Simulation summary

Compound  System  Functional  Remark  Bond dissociation energy at 0 K [eV]
the gas-phase dissociation Sb(SiMe3)Cl2 → SbCl2 + SiMe3  -  B2GP-PLYP-D3(BJ)//ωB97X-D3(BJ)  not checked against measurements  2.59
gas-phase dissociation PtHMe(cod) → PtH(cod) + CH3  cod: 1,5-cyclooctadiene  r²SCAN-D4//ωB97X-D3(BJ)  not checked against measurements  2.90
gas-phase dissociation Sc(NH2)(OiPr)2 → Sc(NH2)(OiPr) + OiPr  -  B2GP-PLYP-D3(BJ)//ωB97X-D3(BJ)  not checked against measurements  5.17
gas-phase dissociation IrCp(CO)(NCMe) → IrCp(NCMe) + CO  NCMe: acetonitrile  r²SCAN-D4//ωB97X-D3(BJ)  not checked against measurements  1.98
the gas-phase dissociation La(OH)(OiPr)2 → La(OH)(OiPr) + OiPr  -  B2GP-PLYP-D3(BJ)//ωB97X-D3(BJ)  not checked against measurements  4.74
gas-phase dissociation Zr(MeCp)Me → ZrMe + MeCp  -  CCSD(T)//ωB97X-D3(BJ)  not checked against measurements; a ground state's spin is unsure; spin-contaminated  4.57
gas-phase dissociation Hf(iPr)(NMe2)3 → Hf(iPr)(NMe2)2 + NMe2  -  ωB97M-V//ωB97X-D3(BJ)  not checked against measurements  4.32
gas-phase dissociation Hf(NHtBu)(OMe)3 → Hf(OMe)3 + NHtBu  -  B2GP-PLYP-D3(BJ)//ωB97X-D3(BJ)  not checked against measurements  4.38
gas-phase dissociation Si(OMe)2(OiPr) → Si(OMe)2 + OiPr  -  CCSD(T)//ωB97X-D3(BJ)  not checked against measurements  2.94
gas-phase dissociation ScCl2(OSiMe3) → ScCl(OSiMe3) + Cl  -  ωB97M-V//ωB97X-D3(BJ)  not checked against measurements  5.25
the gas-phase dissociation Se(OH)(OtBu) → Se(OtBu) + OH  -  ωB97M-V//ωB97X-D3(BJ)  not checked against measurements  2.83
gas-phase dissociation VEtCl3 → VCl3 + C2H5  -  CCSD(T)//ωB97X-D3(BJ)  not checked against measurements; some of this molecule's thresholds have a large triples correction  1.90
gas-phase dissociation LaCl3(py) → LaCl2(py) + Cl  py: pyridine  ωB97M-V//ωB97X-D3(BJ)  not checked against measurements  5.05
gas-phase dissociation GaMe3(NCMe) → GaMe2(NCMe) + CH3  NCMe: acetonitrile  CCSD(T)//ωB97X-D3(BJ)  not checked against measurements  3.35
gas-phase dissociation Pd(OH)(dmap) → Pd(OH) + dmap  dmap: 1-dimethylamino-2-propoxo  B2GP-PLYP-D3(BJ)//ωB97X-D3(BJ)  not checked against measurements  3.36
gas-phase dissociation SbMe2(NEt2) → SbMe(NEt2) + CH3  -  CCSD(T)//ωB97X-D3(BJ)  not checked against measurements  2.42